Computed values

## rhombohedral TiNb2CrN4 (space group R3m, rhombohedral)
PET-OMat-S (machine-learned potential) results
lowest optical phonon at the zone centre (negative if imaginary): 103.5 cm⁻¹

## hexagonal MoAl2 (space group P6_422, hexagonal)
PBEsol results
lowest optical phonon at the zone centre (negative if imaginary): -119.0 cm⁻¹

## B2 WMo (space group Pm-3m), +2% biaxial strain in the (001) plane, other dimensions held
PBEsol results
lowest optical phonon at the zone centre (negative if imaginary): 170.1 cm⁻¹

## hexagonal BaRu3Ni2 (space group P6/mmm, hexagonal)
r2SCAN results
lowest optical phonon at the zone centre (negative if imaginary): -156.0 cm⁻¹

## Cs2Cu2ZrTe4 (space group C222)
PET-OMat-S (machine-learned potential) results
lowest optical phonon at the zone centre (negative if imaginary): 44.92 cm⁻¹

## tetragonal ZnY2Cu2 (space group P4/mbm, tetragonal)
PET-OMat-S (machine-learned potential) results
lowest optical phonon at the zone centre (negative if imaginary): 46.97 cm⁻¹

## orthorhombic Lu2Pt3Pd3 (space group Pmmm, orthorhombic)
SevenNet-l3i5 (machine-learned potential) results
lowest optical phonon at the zone centre (negative if imaginary): 77.37 cm⁻¹

## tetragonal Ti8NiCd3 (space group P4/mmm, tetragonal)
PET-OMat-S (machine-learned potential) results
lowest optical phonon at the zone centre (negative if imaginary): 42.38 cm⁻¹